Formula; Symmetry; System; Theory; Result; experiment
cubic lithium gallium nitride; Ia-3, no. 206; -; r2SCAN; calculated Eg 3.07 eV; band gap = 4.15 eV (cubic)
⅔ H + ⅓ Br on Si(111) at −1% strain; -; -; r²SCAN; χ 4.52 eV; -
tetragonal PbAl2Te4; I-42m, no. 121; -; HSE06+D3; "calculated min. direct gap 1.93 eV; calculated density 5.23 g/cm³; E_hull (compound itself excluded from the hull) 151 meV/atom"; -
orthorhombic ScHfF7; Cmmm, no. 65; -; r2SCAN; E_hull (compound itself excluded from the hull) 35 meV/atom; -
Rb2Te2S; Cc; -; r2SCAN; "calculated density 4.00 g/cm³; E_hull (compound itself excluded from the hull) 23 meV/atom; cohesive energy of the solid 2.70 eV atom⁻¹"; -
tetragonal Ca2Ir; P4_2/mnm, no. 136; -; PBE; "calculated density 4.87 g/cm³; cohesive energy of the solid 3.82 eV atom⁻¹; density of states at the Fermi level 0.91 per eV per atom"; -
cubic PdGa2; Fm-3m, no. 225; -; r2SCAN; "calculated density 7.86 g/cm³; E_hull (compound itself excluded from the hull) 19 meV/atom; cohesive energy of the solid 3.69 eV atom⁻¹; density of states at the Fermi level 0.36 per eV per atom"; -
monoclinic lithium indium chloride; -; interstitial hydrogen atom (H(i)); r²SCAN+rVV10, against HSE06's band edges; "donor level of interstitial hydrogen below the conduction-band minimum 0.84 eV; energy of the defect's acceptor level (E_VBM = 0) 4.12 eV; depth of the defect's deepest level from the nearer band edge 0.84 eV"; -
hexagonal CsLi2Pt3; P6/mmm, no. 191; (10-10) facet; PBE; E_vac − EF 2.55 eV; -
SiC (polytype 4H, dopant Al, dopant concentration 10^20/cm³, growth temp. 1525 °C, anion share 1); -; -; r²SCAN; "log₁₀ of the free-hole density nh in cm⁻³ 19.40; acceptor binding energy 0.160 eV; thermodynamic supersaturation 0.0264 eV"; -
Br|Si4|Cl at −1% strain with 22×10¹² holes per cm²; -; -; r2SCAN; "Stark shift of Eg -32 meV; gate bias -2.27 V; capacitance-equivalent SiO₂ thickness 1.41 nm"; -
tetragonal Ti2CoGa8; P4/mmm, no. 123; -; r2SCAN; "calculated density 7.13 g/cm³; E_hull (compound itself excluded from the hull) 22 meV/atom; cohesive energy of the solid 3.67 eV atom⁻¹; density of states at the Fermi level 0.36 per eV per atom"; -
tetragonal ScTi3Sb; P4/nmm, no. 129; -; r²SCAN+rVV10; average volume per atom 19.4 Å³ per atom; -
rhombohedral GeClF3; R3m, no. 160; -; r²SCAN+rVV10; average volume per atom 19.4 Å³ per atom; -
tetragonal TiNb4Ge3; I4/mcm, no. 140; -; r2SCAN; formation energy -0.58 eV atom⁻¹; -
hexagonal iridium monoboride; P6_3/mmc, no. 194; (10-12) facet; PBE; E_vac − EF 5.17 eV; -
C15 NaPt2; -; -; r²SCAN+rVV10; calculated Eg 0.00 eV; -
orthorhombic YInF6; Pmn2_1, no. 31; -; r²SCAN+rVV10; net spin moment 0.00 μB/atom; -
Be in Al8Ga28N36; -; -; HSE06 multiphonon capture (equal parabolas, linear coupling) plus radiative capture; log₁₀ of the hole capture coefficient Cp -4.17 cm³/s; -
tetragonal InPS4; I-4, no. 82; (100) facet; HSE06, with the vacuum from r²SCAN+rVV10; "HSE06 ionization potential 7.14 eV; EA (HSE06) 3.69 eV"; -
orthorhombic BaCu4Al; Cmmm, no. 65; (110) facet; r2SCAN; γ_surf 0.76 J m⁻²; -
HO–Si(O)(O)–O–Si–CH3 dimers at +0.5% strain; -; -; PBE; E_strain + E_steric 0.34 eV per dimer; -
cubic perovskite rubidium magnesium chloride; -; -; r²SCAN+rVV10; "self-trapped hole (STH) binding energy 0.74 eV; self-trapped hole level depth 2.56 eV; hole hopping activation energy Ea 0.18 eV"; -
CuAuO3; Cc; (110) surface; r²SCAN+rVV10; γ_surf 1.11 J m⁻²; -
Ca3Al2Si3O12; Ia-3d; -; HSE06+D3; calculated Eg 7.26 eV; -
hexagonal ErOs3B2; P6/mmm, no. 191; -; r2SCAN; average volume per atom 13.2 Å³ per atom; -
tetragonal Ni6InSb; I4/mmm, no. 139; -; r2SCAN; formation energy -0.07 eV atom⁻¹; -
cubic BaPb3; Pm-3m, no. 221; (110) facet; PBE; E_vac − EF 3.24 eV; -
tetragonal Ni5CuSi2; P4/mmm, no. 123; (111) facet, ISPIN = 1; PBE; γ_surf 1.87 J m⁻²; -
PbMg2I6; P-31m; -; a fit to the RPA's screening (on r²SCAN's bands); screening parameter μ 1.14 Å⁻¹; -
cubic Pr4MgNi; F-43m, no. 216; (111) facet, ISPIN = 1; r2SCAN; γ_surf 0.91 J m⁻²; -
monoclinic Lu3InTe5; P2_1/m, no. 11; -; r²SCAN+rVV10; formation energy -1.31 eV atom⁻¹; -